Interstitial B (B$_{i}$) in luzonite-type Ga$_{0.75}$Al$_{0.25}$As (ordered phase of the alloy) was studied in DD-RSH-CAM, where its distance from the B atom to its nearest neighbour, Ga (charge +1) equals 1.97 Å and its distance from the B atom to its nearest neighbour, As (charge -1) equals 1.95 Å.